Computed values

Zn at the fcc Ir Σ5 (210)[001] symmetric tilt GB, substituting on the most open Ir site, one solute atom per 0.83 nm² / DFT (r2SCAN) (remark: this method missed its lab check) / segregation energy from a substitutional site in bulk Ir (negative if bound): -0.21 eV